DFT results

## Cmcm LaRh(010) on P-3m1 La2O3(0001)
r2SCAN+rVV10 results
shortest interatomic distance across the interface: 2.50 Å
interface dipole Δ: 0.27 eV

## Ba4Ta2O9 (0001) with a Cd (0001) overlayer
r2SCAN+rVV10 results
shortest interatomic distance across the interface: 2.26 Å
interface dipole Δ: 3.09 eV

## Pm-3m Fe4N(111) on Fm-3m K2S(111)
r2SCAN+rVV10 results
shortest interatomic distance across the interface: 2.44 Å
interface dipole Δ: 4.52 eV

## Pm-3m MgAu(100) on Pnma BaBr2(100)
r2SCAN+rVV10 results
shortest interatomic distance across the interface: 2.82 Å
interface dipole Δ: 0.19 eV

## BP (110) with a BaMoO3 (110) overlayer
r2SCAN+rVV10 results
shortest interatomic distance across the interface: 1.44 Å
interface dipole Δ: -1.80 eV

## TlI (010) with a HoRh (110) overlayer
r2SCAN+rVV10 results
shortest interatomic distance across the interface: 2.79 Å
interface dipole Δ: 0.15 eV

## P-6m2 TaN(10-11) on P2/c YTaO4(010)
r2SCAN+rVV10 results
shortest interatomic distance across the interface: 2.01 Å
interface dipole Δ: 0.76 eV

## InBr (010) with a Ti8C5 (0001) overlayer
r2SCAN+rVV10 results
shortest interatomic distance across the interface: 2.53 Å
interface dipole Δ: 0.78 eV

## LiO (10-10) with a Cr (100) overlayer
r2SCAN+rVV10 results
shortest interatomic distance across the interface: 1.70 Å
interface dipole Δ: 0.80 eV

## I4/mmm Gd2BiO2(103) on Pnma SrGd2O4(001)
r2SCAN+rVV10 results
shortest interatomic distance across the interface: 2.17 Å
interface dipole Δ: 0.84 eV

## LaTaO4 (100) with a TaB2 (0001) overlayer
r2SCAN+rVV10 results
shortest interatomic distance across the interface: 2.05 Å
interface dipole Δ: 2.59 eV

## tetragonal BaTiO3 (110) with a Pt2Si (112) overlayer
r2SCAN+rVV10 results
shortest interatomic distance across the interface: 1.71 Å
interface dipole Δ: 1.68 eV

## Sn2S3 (001) with a TiRe (111) overlayer
r2SCAN+rVV10 results
shortest interatomic distance across the interface: 2.29 Å
interface dipole Δ: -0.29 eV

## ScF3 (100) with a Nb2C (011) overlayer
r2SCAN+rVV10 results
shortest interatomic distance across the interface: 2.20 Å
interface dipole Δ: -1.09 eV

## I4/mcm Ni2B(101) on Cmc21 BaMgF4(010)
r2SCAN+rVV10 results
shortest interatomic distance across the interface: 2.04 Å
interface dipole Δ: 1.10 eV

## WS2 (0001) with a tetragonal YSi2 (001) overlayer
r2SCAN+rVV10 results
shortest interatomic distance across the interface: 3.00 Å
interface dipole Δ: 0.05 eV

## LiI (100) with a tetragonal MoO2 (100) overlayer
r2SCAN+rVV10 results
shortest interatomic distance across the interface: 1.97 Å
interface dipole Δ: 0.08 eV

## Cu3NbS4 (100) with a Ca3Ti2O7 (100) overlayer
r2SCAN+rVV10 results
shortest interatomic distance across the interface: 1.82 Å

## RbCaF3 (100) with a MgB2 (10-11) overlayer
r2SCAN+rVV10 results
shortest interatomic distance across the interface: 2.06 Å
interface dipole Δ: 1.79 eV

## I4/mmm TiAl3(112) on Ima2 Ca2Ga2O5(010)
r2SCAN+rVV10 results
shortest interatomic distance across the interface: 1.85 Å
interface dipole Δ: 0.68 eV

## Ga2AsP (100) [zincblende (110)] with a BaNbO3 (110) overlayer
r2SCAN+rVV10 results
shortest interatomic distance across the interface: 1.97 Å
interface dipole Δ: -0.96 eV

## La2O2Te (101) with a Co2MnAl (111) overlayer
r2SCAN+rVV10 results
shortest interatomic distance across the interface: 1.91 Å
interface dipole Δ: 2.63 eV

## P6/mmm BaAg5(11-21) on Pna21 ZnGeN2(010)
r2SCAN+rVV10 results
shortest interatomic distance across the interface: 2.22 Å
interface dipole Δ: -1.86 eV

## P63/mmc RhTe(10-11) on P-1 HfZrO4(001) [baddeleyite (001)]
r2SCAN+rVV10 results
shortest interatomic distance across the interface: 2.20 Å
interface dipole Δ: 0.07 eV

## PdSe2 (001) with a Cu (100) overlayer
r2SCAN+rVV10 results
shortest interatomic distance across the interface: 2.41 Å
interface dipole Δ: -0.19 eV

## AgInTe2 (110) with a MgPd (110) overlayer
r2SCAN+rVV10 results
shortest interatomic distance across the interface: 2.60 Å
interface dipole Δ: -0.47 eV

## BaO (100) with a Re (10-10) overlayer
r2SCAN+rVV10 results
shortest interatomic distance across the interface: 1.95 Å
interface dipole Δ: 3.90 eV

## Pm-3m YMg(100) on Pnma Ca2Sn(001)
r2SCAN+rVV10 results
shortest interatomic distance across the interface: 3.08 Å
interface dipole Δ: 0.19 eV

## AgLaOS (001) with a MnPd (001) overlayer
r2SCAN+rVV10 results
shortest interatomic distance across the interface: 2.67 Å
interface dipole Δ: 0.67 eV

## LaInO3 (100) with a Pt5Se4 (001) overlayer
r2SCAN+rVV10 results
shortest interatomic distance across the interface: 2.11 Å
interface dipole Δ: 0.87 eV

## BaPdS2 (110) with a WSi2 (101) overlayer
r2SCAN+rVV10 results
shortest interatomic distance across the interface: 2.24 Å
interface dipole Δ: 1.97 eV

## tetragonal ZrO2 (100) with a ThGe (100) overlayer
r2SCAN+rVV10 results
shortest interatomic distance across the interface: 2.12 Å
interface dipole Δ: 1.32 eV